First-principles data

the reaction BHCl2* → BHCl* + Cl* on Mo(321)
functional: optB88-vdW//rev-vdW-DF2
remark: not checked against measurements
ΔE of reaction with adsorbates at infinite separation: -1.29 eV

surface-bound HCHO on aluminum-terminated RuAl(100)
functional: optB88-vdW//rev-vdW-DF2
remark: the same calculation in rev-vdW-DF2 missed its lab check
adsorption energy (negative values indicate binding): -2.01 eV
formation energy w.r.t. CH4(g) + H2O(g) + H2(g): 0.26 eV

quartz (O2Si) (No. 154), Ge_Si defect, total magnetic moment 0 μB for q = 0 and 1 μB for q = -1
functional: r2SCAN
remark: the same atoms are lower as another defect; one vibration describes it poorly; from an extrapolated curve; such barriers missed their lab check, and real ones can be far lower
classical activation energy for electron capture at charge 0, from the CC diagram: 0.50 eV
nonradiative electron capture barrier in the Marcus approximation, charge state 0 before capture: 0.47 eV
Marcus hole-capture barrier, q = -1: 1.18 eV

gaseous Mo(NH2)2, name: diamidomolybdenum
functional: ωB97M-V//ωB97X-D3(BJ)
Mo 5s character of the excess-electron orbital in the relaxed anion: 69 %
Mo 4d character of the excess-electron orbital in the relaxed anion: 24 %
portion of the geometry-optimised anion's extra-electron orbital falling outside the shells occupied in the free atoms: 5 %
excess-electron orbital RMS radius (optimised anion): 2.6 Å

gaseous Si(CF3)F2, name: difluoro(trifluoromethyl)silicon
functional: ωB97X-D3(BJ)
Si-C internuclear distance: 1.951 Å
Si–F distance (center to ligand): 1.590 Å
C-Si-F bond angle: 106 deg
F-Si-F bond angle: 108 deg

α-AlF3(01-12) at its fivefold site, reaction Al* + 3 F* + 2 HCOOH(g) → Al vacancy + AlF(HCOO)2(g) + 2 HF(g) at a top Al atom (originally bonded to 5 F), 1.92 nm² cell
functional: r2SCAN+rVV10
remark: this method missed its lab check on which materials etch
overall reaction energy, normalised to the number of atoms removed: 5.46 eV

freestanding (001)-oriented Hf0.5Zr0.5O2 thin film 6 cation layers thick, cut from the ferroelectric orthorhombic Pca2_1 phase, polar axis c, Hf and Zr in alternate planes, with 1 × (O²⁻ added on the positive face and O²⁻ taken off on the negative face) per 26 Å² cell, faces named by its polarization as cut
functional: r2SCAN+rVV10
remark: not checked against measurements; the film left that phase as it relaxed, and what it became depends on the search; the k-mesh can miss a band edge
ionisation energy EI on the P+ side: 7.33 eV
ionization energy (IE) at the face with negative polarization charge: 7.33 eV
E_vac − E_CBM at the positive polar face: 3.22 eV
electron affinity of the negative polar surface: 3.22 eV
calculated band-gap energy (counting any surface states): 4.11 eV

(Y, F) co-substituted perovskite SrHfO3 (1 Y on Hf sites and 1 F on O sites per 8 formula units), lowest-energy configuration found, zero stress, space group P1, pseudocubic axes with a ≤ b ≤ c
functional: PBEsol
remark: the same calculation in PBEsol on the r2SCAN+rVV10 structure missed its lab check
optical dielectric constant along the a axis: 4.25
clamped-ion permittivity along the b axis: 4.33
clamped-ion dielectric constant in the c direction: 4.33

gaseous isopropoxodimethylindium (InMe2(OiPr)), In atom (bonded to O and 2 C), isolated molecule
functional: HSE06 ΔSCF on r2SCAN+rVV10 geometries
remark: its lab check passed, but lacked some of these elements; its calibration, in a metal, may not carry over
In 3d5/2 binding energy (referenced to the vacuum level, calibrated to one measured line): 450.75 eV

β-phase Si3N4(0001) covered by 6.0 OH and 6.0 NH per nm², reaction O-H* + MoF6 → O-MoF5* + HF, 1.50 nm² surface unit cell
functional: r2SCAN+rVV10
remark: not checked against measurements; the slab has a lower form
reaction energy to the adsorbed products, relative to the separated reactants: -0.45 eV
net reaction energy with reactants and products at infinite separation: -0.18 eV
energy of desorption of the volatile product: 0.26 eV

InGaZnO4 (amorphous), reaction Ga-O + H2 → Ga-H + H-O of one molecule with one Ga-O bond, attack on Ga with 5 O ligands, at one bond of length 1.89 Å selected for a low TS, leaving O attached to 2 Ga and 1 Zn at 96° and 149° relative to the bond
functional: rev-vdW-DF2 on r2SCAN+rVV10 geometries
remark: the same calculation in r2SCAN+rVV10 missed its lab check on reaction energies; a learned potential made the glass; other bonds change too; the search is unsure in glasses with a metal; reducing the cations instead may be far more favourable; the attacked bond doesn't fully break
ΔEr with respect to the isolated gas molecule and the empty glass host (exothermic if < 0): 0.08 eV

oxygen vacancy near the interface of silicon (001) with Si4O5N2, 0.8 Å into the amorphous Si4O5N2 from interface 1, total charge 0, reaction: among the atoms of Si-Si + H2, a step that breaks H-H and forms Si-H and Si-H
functional: HISS
remark: one path at one site in one model; a more direct path may be much lower; not checked against measurements
ETS − E(site⁰) − E(H2, gas): 1.12 eV

clean (10-10)-oriented GaN surface, reaction NH3(g) → NH2* + H* (dissociative adsorption; NH2 goes to the Ga atom and H to the N atom) at two top atoms that surface each other across a trough (bare Ga and bare N), surface cell area 1.32 nm²
functional: rev-vdW-DF2//r2SCAN+rVV10
remark: not checked against measurements
precursor-state adsorption energy before reaction (negative = bound): -1.51 eV
energy change on going from the separated reactants to the product: -1.52 eV

singly charged C4H8NO4 cation in the aqueous phase, singlet, protonated at amine N and carboxyl O ×2; ligand, in any protonation state: L-aspartate
functional: ωB97M-V/SMD//B3LYP-D4 with 12 explicit outer waters
mean total intrinsic atomic orbital (IAO) charge of the outer-shell waters: 0.30 e

amorphous In-Zn-O with In:Zn = 1:1, In atom (bonded to 6 O; 3.26 Å from the defect) at interstitial H (charge -1; as H on metal; nearest metals Zn at 1.7 Å, In at 1.8 Å, In at 3.1 Å, Zn at 3.1 Å and In at 3.3 Å)
functional: r2SCAN
remark: such values missed their lab check, which had only other elements; a learned potential made the glass; usually not the lowest form at this charge; includes a lasting rearrangement of the glass
¹¹⁵In C_Q: -182 MHz
EFG asymmetry parameter η: 0.81

Ni(CH3N(CH3)CH2C(CH3)O)(dmap) adsorbed on Al/Ni-terminated NiAl(110), dmap: 1-dimethylamino-2-propoxide
functional: optB88-vdW//rev-vdW-DF2
remark: the same calculation in rev-vdW-DF2 missed its lab check
ΔEf (vs. Ni(s), CH4(g), H2O(g), NH3(g), H2(g)): 7.06 eV

p(2×2) asymmetric-dimer reconstruction of clean Si(100), C atom (in C4H10AlO; bonded to 3 H and Al) of reacted AlMe2(OiPr) (split into C4H10AlO (on Si) and CH3 (on Si)), θ = 0.85 nm⁻²
functional: r2SCAN on r2SCAN+rVV10 geometries
remark: other products may be lower
Bader charge on C in the ground state: -0.81 e
final-state Bader charge of C, including the core-hole charge: -1.44 e
number of electrons gained by the adsorbate on core-hole formation from Bader analysis, which overestimates the charge transfer: 0.32

pseudomorphic Al0.25Ga0.75N layer on a GaN(0001) substrate, Ga atom (bonded to 4 N at 1.95 to 1.97 Å; 4.9 Å from the defect's centre; 1.0 Å into the Al0.25Ga0.75N from the interface at the N face (000-1) of GaN) at interstitial H (charge -1; 0.3 Å into the Al0.25Ga0.75N from the interface at the N face (000-1) of GaN) in a stack
functional: PBEsol ΔSCF on HSE06 geometries
remark: atoms' shifts narrowly missed their lab check; one small model of the interface; the alloy is an ordered stand-in; includes this model's interface dipole
Ga 2p BE shift (reference: mean line position inside defect-free GaN): -0.25 eV
initial-state part of ΔEB(Ga 2p) w.r.t. the mean EB of interior sites in GaN with the defect absent: -0.28 eV
final-state contribution to the Ga 2p binding-energy shift relative to the mean line inside defect-free GaN: 0.03 eV

reactant complex of the gas-phase reaction Si(CH3)2(N(CH3)2)2 + SiH3OH → Si(CH3)2(OSiH3)(N(CH3)2) + HN(CH3)2, singlet; second reactant: a molecular model of a lone silanol, in its smallest model; surface modeled: silica
functional: ωB97X-D3(BJ)
r(H–N) for the bond made in the reaction: 1.77 Å
Mayer bond index of the H-N bond that the reaction creates: 0.09

free pair of neutral molybdenum and tellurium atoms, zero of energy at infinitely separated atoms, lowest electronic state obtained
functional: scalar-relativistic MP2
remark: not checked against measurements
interatomic potential at 0.8 Å: 620.4 eV
interatomic potential at 0.9 Å: 391.3 eV
interatomic potential at 1 Å: 256.6 eV
interatomic potential at 1.1 Å: 170.6 eV
interatomic potential at 1.2 Å: 113.4 eV
interatomic potential at 1.3 Å: 75.41 eV

gas-phase ion-pair formation e⁻ + SiH2(NEt2)2 → SiH(NEt2)2⁺ + H⁻ + e⁻
functional: ωB97M-V//ωB97X-D3(BJ)
remark: not checked against measurements
Eth (thermochemical, 0 K): 8.32 eV

amorphous In-Ga-O with In:Ga = 2:1, Ga atom (neighbours O at 1.81, 1.85, 1.85 and 1.99 Å; nearest metal In at 3.05 Å; 2.32 Å from the defect) at an O vacancy (charge +2; the missing O was bonded to 1 In and 2 Ga; nearest metals Ga at 2.3 Å, Ga at 2.4 Å, In at 2.4 Å, Ga at 3.1 Å and Ga at 3.1 Å)
functional: HSE06 on r2SCAN geometries
remark: such values missed their lab check; a learned potential made the glass; the structure isn't a minimum in HSE06; includes a lasting rearrangement of the glass
gallium-71 quadrupolar coupling C_Q: 31.9 MHz
EFG asymmetry parameter η: 0.16

bare Rh(111), Cl atom (in Cl4Mo; bonded to Mo, and to 2 Rh of the surface; one of 2 alike) of the adsorbed product of the step MoCl5 → MoCl4* + Cl*, coverage 1.01 per nm²
functional: r2SCAN on r2SCAN+rVV10 geometries
remark: the product may have lower forms
Bader charge on Cl in the ground state: -0.51 e
final-state Bader charge of Cl, including the core-hole charge: -0.04 e
number of electrons gained by the adsorbate on core-hole formation from Bader analysis, which overestimates the charge transfer: 0.69

C5Me5H adsorbed on bare Cu(111), coverage 1.14 per nm², intact
functional: rev-vdW-DF2
remark: the same calculation in r2SCAN+rVV10 missed its lab check
E_ads (negative for stable adsorption): -0.95 eV

diamond-cubic Ge (Fd-3m), As on Ge's site next to N on Ge's site, at the measured lattice, charge 0
functional: r2SCAN
remark: such values missed their lab check; one k-point can split like atoms by about 0.3 eV
initial-state chemical shift of the Ge 2p binding energy with respect to the defect-free host, averaged over 3 atoms located 2.6 Å from the center of the defect: 0.45 eV
initial-state chemical shift of the Ge 2p binding energy with respect to the defect-free host, averaged over 3 atoms located 3.4 Å from the center of the defect: 0.09 eV
initial-state chemical shift of the Ge 2p binding energy with respect to the defect-free host, averaged over 5 atoms located 3.9 Å from the center of the defect: 0.12 eV
initial-state chemical shift of the Ge 2p binding energy with respect to the defect-free host, averaged over 3 atoms located 4.7 Å from the center of the defect: -0.13 eV

amorphous In-Ga-Zn oxide (In:Ga:Zn = 1:3:2), Ga atom (bonded to 4 O at 1.84 to 1.87 Å), defect-free, quenched sample 1
functional: HSE06 on r2SCAN geometries
remark: such values missed their lab check; a learned potential made the glass; the sign means little, as η is near 1
gallium-71 quadrupolar coupling C_Q: 17.7 MHz

one CO2 molecule on free-standing monolayer h-BN with a ten-atom hole (two fused rings) whose 8 rim atoms each carry one H, the relaxed defect's two sides differ, and one is called the upper
functional: rev-vdW-DF2 on r2SCAN+rVV10 geometries
remark: r2SCAN+rVV10 missed its lab check on the few such cases measured
adsorption energy (in its physisorption well on the upper side, negative if bound): -0.201 eV

SiH4 on the SrO-terminated, hydroxylated tetragonal SrTiO3(001) surface (3.3 nm⁻² OH bridging two Sr atoms, 3.3 nm⁻² lattice OH), molecularly adsorbed at 0.83 per nm²
functional: r2SCAN+rVV10
remark: not checked against measurements; the real surface's reconstruction is left out; the surface is metastable, as it has a lower form
E_ads (negative for stable adsorption): -1.25 eV

bare TiN(100), reaction [C5H7O2]* + Mo(C6H6)2 → [C5H7O2]Mo(C6H6)* + C6H6 at a full inhibitor layer of acetylacetone (enol) (bound by Hacac → C5H7O2* + ½ H2; 3.4 per nm²), 1.78 nm² cell
functional: optB88-vdW//r2SCAN+rVV10
remark: not checked against measurements; a higher saddle may lie on the way; a spectator ligand has slipped on or left its metal; an unconfirmed saddle; its electronic state is in doubt
ΔE‡ (from the adsorbed state): 3.99 eV

bare C54-TiSi2(001), S atom (bonded to H and C, and to Ti of the surface) of intact adsorbed EtSH, coverage 0.64 per nm²
functional: PBEsol ΔSCF on r2SCAN+rVV10 geometries
remark: not checked against measurements; the thin slab distorts; the surface is metastable, as it has a lower form
core-level S 2p3/2 binding-energy shift (relative to S bonded to H and C in gaseous EtSH, after adding the adsorbate-free surface's work function): -1.50 eV

N-substituted t-phase HfO2 (space group P42/nmc), 3.12% of anion sites N, 1.56% of O sites vacant for charge compensation, supercell of Hf32O61N2, σij = 0 for all components
functional: r2SCAN+rVV10
remark: the tetragonal cell is distorted, and is tetragonal only on average; the atoms moved further after the cell was relaxed, which leaves some stress
density (ρ): 10.596 g/cm³
ω_eff of the polar phonons: 190 cm^-1

Rh(CH2CHCH2) adsorbed on Al/Rh-terminated RhAl(110)
functional: rev-vdW-DF2
adsorbate net charge from Bader charge analysis: -0.65 e
work function change upon adsorption at one adsorbate per 1.01 nm²: -0.65 eV
ω_max of the adsorbate (harmonic): 3105 cm^-1